First-principles data

compound; space group; case; method; remark; result; lab value
KLuO2; No. 166; neutral lutetium-on-potassium antisite (LuK), supercell of 28 atoms; DFT-PBEsol; doubtful; "net spin moment of the cell 0.148 μB; largest spin moment on one atom 0.032 μB"; -
Li2Ga2SeTe3; C2; -; DFT-HSE06; -; formation energy -0.82 eV per atom; -
GaAlB2P4; Cm; neutral P vacancy (site 3 of 4), 32-atom cell; DFT-HSE06; -; "calculated widest gap near the Fermi level 0.376 eV; calculated gap between filled and empty levels 0.000 eV"; -
ZrCo3Si2; No. 191; neutral cobalt-on-zirconium antisite (CoZr), supercell of 36 atoms; r2SCAN+rVV10; -; "density of states within about 0.4 eV of the Fermi level 0.590 states/eV per atom; spin polarisation near the Fermi level -11.32 %; net spin moment of the cell 2.325 μB; largest spin moment on one atom 1.905 μB"; -
Mg3Cd2Zn3S8; No. 6; neutral zinc vacancy defect (VZn) (site 2 of 3), 32-atom simulation cell, with respect to the elemental phases; DFT-PBEsol; doubtful: the cell, or its vacuum, may be too small for this result; formation energy 3.46 eV; -
W2B3; No. 44; (100) surface plane, 12.1 Å thick; r2SCAN+SOC; -; density of states within about 0.2 eV of the Fermi level 0.244 states/eV per atom; -
CoPdNi3; No. 160; -; DFT-r2SCAN; -; "density of states within about 0.2 eV of the Fermi level 1.103 states/eV per atom; spin polarisation near the Fermi level -71.74 %; largest spin moment on one atom 2.005 μB"; -
Au5Ag6Sn; No. 71; (001) surface plane, 18.4 Å thick; DFT-PBEsol; -; work function 4.68 eV; -
AlB2-type YB2; No. 191; -; HSE12; -; calculated band gap 0.00 eV; band gap = 0 eV (metallic, no gap)
ZrSnS2Se2; C2/m; In substituting for Sn, 1 in 6; r2SCAN+D3(BJ); -; calculated gap between filled and empty levels 0.000 eV; -
Pt7Cu5; No. 5; gold dopant on a platinum site (AuPt) (site 3 of 5), 1/21 substitution; DFT-PBEsol; -; density of states within about 0.4 eV of the Fermi level 0.877 states/eV per atom; -
NbAlC; P4/nmm; neutral Al vacancy, 48-atom cell; DFT-PBEsol; -; density of states within about 0.4 eV of the Fermi level 0.427 states/eV per atom; -
KNaHg2Br6; R-3; (11-20) surface, 7.1 Å film; EV93; -; electron affinity 3.64 eV; -
Sc4ZnSeS2; P2/m; -; DFT-r2SCAN; -; volume 19.0 Å³ per atom; -
Ga3AlAs4; No. 156; (11-20) surface plane, 10.0 Å thick; SevenNet-0 (machine-learned potential); -; surface energy 0.50 J/m²; -
HfW2TiO8; No. 44; neutral tungsten vacancy defect (VW) (site 1 of 2), 36-atom simulation cell, with respect to the elemental phases; TM; doubtful: it includes the strain energy of another functional's geometry; formation energy -0.44 eV; -